DFT results

Crystal	Case	Functional	Result
system of two uncharged Rb atoms in free space	energetically most favorable electronic state identified	scalar-relativistic r2SCAN	energy of the next electron configuration found above the lowest at 1.2 Å separation 0.17 eV; energy of the next electron configuration found above the lowest at 1.3 Å separation 0.08 eV; energy of the next electron configuration found above the lowest at 1.4 Å separation 0.53 eV; energy of the next electron configuration found above the lowest at 1.5 Å separation 0.86 eV; energy of the next electron configuration found above the lowest at 2.4 Å separation 0.91 eV; energy of the next electron configuration found above the lowest at 2.6 Å separation 0.79 eV
isolated neutral Mo–Sn atom pair	energetically most favorable electronic state identified	scalar-relativistic r2SCAN	energy of the next electron configuration found above the lowest at 0.35 Å separation 0.48 eV; energy of the next electron configuration found above the lowest at 0.45 Å separation 0.15 eV; energy of the next electron configuration found above the lowest at 0.5 Å separation 0.21 eV; energy of the next electron configuration found above the lowest at 1.3 Å separation 0.13 eV; energy of the next electron configuration found above the lowest at 1.4 Å separation 0.48 eV; energy of the next electron configuration found above the lowest at 1.5 Å separation 0.09 eV
an isolated pair of neutral Al and Ti atoms	lowest electronic state found	scalar-relativistic r2SCAN	energy of the next electron configuration found above the lowest at 1.2 Å separation 0.54 eV; energy of the next electron configuration found above the lowest at 1.3 Å separation 0.28 eV; energy of the next electron configuration found above the lowest at 1.4 Å separation 0.08 eV; energy of the next electron configuration found above the lowest at 1.5 Å separation 0.09 eV; energy of the next electron configuration found above the lowest at 1.6 Å separation 0.23 eV; energy of the next electron configuration found above the lowest at 1.8 Å separation 0.17 eV
isolated neutral Al–Os atom pair	energetically most favorable electronic state identified	scalar-relativistic r2SCAN	energy of the next electron configuration found above the lowest at 2.2 Å separation 0.52 eV
isolated neutral Si–Tl atom pair	energetically most favorable electronic state identified	scalar-relativistic r2SCAN	energy of the next electron configuration found above the lowest at 0.45 Å separation 0.76 eV; energy of the next electron configuration found above the lowest at 0.5 Å separation 0.41 eV; energy of the next electron configuration found above the lowest at 0.6 Å separation 0.69 eV; energy of the next electron configuration found above the lowest at 0.9 Å separation 0.14 eV; energy of the next electron configuration found above the lowest at 1 Å separation 0.85 eV; energy of the next electron configuration found above the lowest at 1.8 Å separation 0.56 eV
isolated neutral Cr–Cu atom pair	energetically most favorable electronic state identified	scalar-relativistic r2SCAN	energy of the next electron configuration found above the lowest at 0.9 Å separation 0.36 eV; energy of the next electron configuration found above the lowest at 1 Å separation 0.27 eV; energy of the next electron configuration found above the lowest at 1.1 Å separation 0.39 eV; energy of the next electron configuration found above the lowest at 1.2 Å separation 0.34 eV; energy of the next electron configuration found above the lowest at 1.3 Å separation 0.62 eV; energy of the next electron configuration found above the lowest at 1.4 Å separation 0.84 eV
isolated neutral C–Ti atom pair	energetically most favorable electronic state identified	scalar-relativistic r2SCAN	energy of the next electron configuration found above the lowest at 0.1 Å separation 0.17 eV; energy of the next electron configuration found above the lowest at 0.125 Å separation 0.32 eV; energy of the next electron configuration found above the lowest at 0.15 Å separation 0.81 eV; energy of the next electron configuration found above the lowest at 0.4 Å separation 0.99 eV; energy of the next electron configuration found above the lowest at 0.45 Å separation 0.90 eV; energy of the next electron configuration found above the lowest at 0.5 Å separation 0.81 eV
isolated neutral Ba–Ta atom pair	energetically most favorable electronic state identified	scalar-relativistic r2SCAN	energy of the next electron configuration found above the lowest at 1.6 Å separation 0.17 eV; energy of the next electron configuration found above the lowest at 1.8 Å separation 0.11 eV; energy of the next electron configuration found above the lowest at 2.2 Å separation 0.17 eV; energy of the next electron configuration found above the lowest at 2.4 Å separation 0.17 eV; energy of the next electron configuration found above the lowest at 2.6 Å separation 0.26 eV
isolated neutral Zr–Mo atom pair	energetically most favorable electronic state identified	scalar-relativistic r2SCAN	energy of the next electron configuration found above the lowest at 0.4 Å separation 0.23 eV; energy of the next electron configuration found above the lowest at 0.45 Å separation 0.31 eV; energy of the next electron configuration found above the lowest at 0.5 Å separation 0.35 eV; energy of the next electron configuration found above the lowest at 1.5 Å separation 0.91 eV; energy of the next electron configuration found above the lowest at 1.6 Å separation 0.31 eV; energy of the next electron configuration found above the lowest at 1.8 Å separation 0.42 eV
isolated neutral P–Fe atom pair	energetically most favorable electronic state identified	scalar-relativistic r2SCAN	energy of the next electron configuration found above the lowest at 2 Å separation 0.12 eV
isolated neutral Y–Bi atom pair	energetically most favorable electronic state identified	scalar-relativistic r2SCAN	energy of the next electron configuration found above the lowest at 0.8 Å separation 0.81 eV; energy of the next electron configuration found above the lowest at 0.9 Å separation 0.79 eV; energy of the next electron configuration found above the lowest at 1 Å separation 0.77 eV; energy of the next electron configuration found above the lowest at 1.1 Å separation 0.75 eV; energy of the next electron configuration found above the lowest at 1.2 Å separation 0.69 eV; energy of the next electron configuration found above the lowest at 1.3 Å separation 0.08 eV
isolated neutral Cl–Ti atom pair	energetically most favorable electronic state identified	scalar-relativistic r2SCAN	energy of the next electron configuration found above the lowest at 1 Å separation 0.19 eV; energy of the next electron configuration found above the lowest at 1.1 Å separation 0.06 eV; energy of the next electron configuration found above the lowest at 1.2 Å separation 0.52 eV; energy of the next electron configuration found above the lowest at 1.3 Å separation 0.67 eV; energy of the next electron configuration found above the lowest at 1.4 Å separation 0.65 eV; energy of the next electron configuration found above the lowest at 1.5 Å separation 0.50 eV
an isolated pair of neutral Mn and Rb atoms	lowest electronic state found	scalar-relativistic r2SCAN	energy of the next electron configuration found above the lowest at 0.35 Å separation 0.07 eV; energy of the next electron configuration found above the lowest at 0.4 Å separation 0.28 eV; energy of the next electron configuration found above the lowest at 0.45 Å separation 0.80 eV; energy of the next electron configuration found above the lowest at 0.5 Å separation 0.50 eV; energy of the next electron configuration found above the lowest at 1 Å separation 0.18 eV; energy of the next electron configuration found above the lowest at 1.1 Å separation 0.05 eV
isolated neutral P–Kr atom pair	energetically most favorable electronic state identified	scalar-relativistic r2SCAN	energy of the next electron configuration found above the lowest at 0.7 Å separation 0.09 eV; energy of the next electron configuration found above the lowest at 0.8 Å separation 0.91 eV; energy of the next electron configuration found above the lowest at 0.9 Å separation 0.05 eV; energy of the next electron configuration found above the lowest at 2.2 Å separation 0.61 eV; energy of the next electron configuration found above the lowest at 2.4 Å separation 0.23 eV; energy of the next electron configuration found above the lowest at 2.6 Å separation 0.85 eV
isolated neutral Rh–Ta atom pair	energetically most favorable electronic state identified	scalar-relativistic r2SCAN	energy of the next electron configuration found above the lowest at 1.4 Å separation 0.19 eV; energy of the next electron configuration found above the lowest at 1.5 Å separation 0.76 eV; energy of the next electron configuration found above the lowest at 1.6 Å separation 0.66 eV; energy of the next electron configuration found above the lowest at 1.8 Å separation 0.16 eV; energy of the next electron configuration found above the lowest at 2 Å separation 0.12 eV